First-principles data

r2SCAN+rVV10 gives single Pb atom on suspended single-layer InSe with one V_Se in the top face (as adsorbed, incident from above) a Bader charge of Pb of 0.16 e, a Hirshfeld atomic spin moment, Pb of 0.82 μB, a total spin moment M_tot of 2 μB and a shortest lead–indium distance of 3.08 angstrom. r2SCAN+rVV10 gives the band of the Si-O stretch of O bonded to Al and Si (mixed with the Al-O stretch of O bonded to Al and Si; one mode per cell) at the reacting site after the step O-SiMe3* + AlMe3 → O-AlMe2* + SiMe4 (earlier: SiMe3(NMe2) binds at O-H and loses NMe2 as HNMe2) on α-cristobalite SiO2(101) with 4.9 single silanols per nm² (1.6 nm² cell) (remark: the product may have lower forms) a mean internuclear distance r of the bonds taking part in the stretch of 1.589 angstrom, an axial component of the bond's Cartesian interatomic force constant of 31.6 eV/Å² and a relative weight of the specified vibration in the band of 76 %. r2SCAN+rVV10 predicts that a C atom (bonded to 2 H, O and C) of intact adsorbed EtOH on OH-terminated α-Al2O3(1-102) with terminal and bridging OH densities of 4.1 and 4.1 nm⁻², respectively (surface coverage 0.82 nm⁻²) has a bonded C–H distance of 1.09 angstrom, a bonded C–O distance of 1.46 angstrom, a carbon–carbon bond length of 1.51 angstrom and a z coordinate relative to the highest non-hydrogen atom of the slab without adsorbate of 1.2 angstrom. hybrid DFT (HSE06) predicts that vanadium at the Si position in zinc-blende SiC (net magnetization 1 μB (q = 0), 2 μB (q = -1)) (remark: from an extrapolated curve; such barriers missed their lab check, and real ones can be far lower) has a classical thermal barrier for hole capture from the 1D configuration-coordinate model, starting charge state -1 of 2.16 eV. hybrid DFT (HSE06) gives a Zn–H defect pair (Zn_In–H_i) in bixbyite In2O3 (In site, CN = 6 (O), d_avg = 2.19 Å, M = 1 μB (q = +1), 0 μB (q = 0), metastable at q = 0) (remark: the host also self-traps holes; such energies were too low in their lab check) a vertical optical ionization energy, hole to the valence band, initial charge state +1 of 1.69 eV. RPBE on r2SCAN geometries predicts that an additional silicon atom in the amorphous Ru50Ti50 matrix (atom relaxed after insertion at the largest voids, unweighted mean over sites) (remark: not checked against measurements; a learned potential made the glass; the glass settled further at some sites; some hops end in hardly any well) has a solution energy at the transition state of the lowest-barrier hop (bulk Si reference) of -0.19 eV. PBEsol at r2SCAN's lattice gives a Si–W defect pair (Si_Hf–W_Hf) in m-HfO2 (q = 0, point group C1) a mean Si–O distance (defect Si to 3 O neighbours) of 1.689 angstrom. HSE06 on r2SCAN+rVV10 geometries gives rock salt Al0.67Sc0.33N with As on 8.33% of the anion sites (stress-free, one quasi-random Al32Sc16N44As4 cell) (remark: this method missed its lab check) a theoretical bandgap (counting any defect levels) of 1.12 eV. PBEsol (partly with r2SCAN force constants) + T-matrix and Boltzmann transport gives interstitial Mg in ZnInGaO4 (R3m) (ordered model, charge +2, no free-carrier scattering, averaged over directions) (remark: the same calculation in r2SCAN missed its lab check on dopants that give free carriers; the defect's scattering is probably a little low; the real, disordered material conducts heat much less well) a defect density required to reduce the lattice thermal conductivity by 10% at 300 K of 3e+19 cm^-3 and a defect density required to reduce the lattice thermal conductivity by 50% at 300 K of 7.1e+20 cm^-3. DFT (r2SCAN) predicts that antipolar orthorhombic (Pbca) HfO2 with La on 6.25% of the cation sites and H on 3.12% of the anion sites (stress-free, one quasi-random Hf30La2O62H2 cell) (remark: not checked against measurements) has a shortest axis of the pseudocubic unit cell of 5.040 angstrom, a bpc (apc ≤ bpc ≤ cpc) of 5.100 angstrom and a pseudocubic long-axis length of 5.253 angstrom. DFT (PBEsol) predicts that O at a vacancy of Pt near Pt on Al's site in Pt2Al3 (P-3m1) (single substitution at one Al site, Wyckoff 2d) (remark: not checked against measurements) has a formation energy relative to that of interstitial O next to a vacancy of Al, vacancy on the 2d Al site of -0.80 eV. DFT (r2SCAN) gives V_N near the interfaces of SiO2 on polar-terminated Al0.25Ga0.75N (0.7 Å into the Al0.25Ga0.75N from interface 2, the N face, (000-1), of Al0.25Ga0.75N against SiO2, total charge +1, reaction: among the atoms of the N vacancy + H2, a step that breaks Al-H, Ga-H, Ga-H and Si-H and forms Al-H, Ga-H, Ga-H and Si-H) (remark: one path at one site in one model; a more direct path may be much lower; only H's modes are counted; not checked against measurements) a change in forward barrier height due to zero-point energy, for hydrogen of 0.000 eV, a zero-point energy of the transition state minus that of the reactant state, with deuterium of 0.000 eV, a change in reverse barrier height due to zero-point energy, H case of 0.000 eV, a zero-point energy correction to the reverse barrier for deuterium of 0.000 eV, a ΔZPE of reaction for H of 0.000 eV and a ΔZPE of reaction for D of 0.000 eV.